First-principles data

When an O atom (bonded to 2 In and 1 Ga at 1.89 to 2.22 Å) in a-InGaZnO4 (low density, 5.24 g/cc) (quenched structure 1, no defects) is calculated with r2SCAN (remark: such values missed their lab check; a learned potential made the glass), the nuclear quadrupole coupling constant C_Q of ¹⁷O is 5.34 MHz and the electric field gradient asymmetry parameter is 0.25.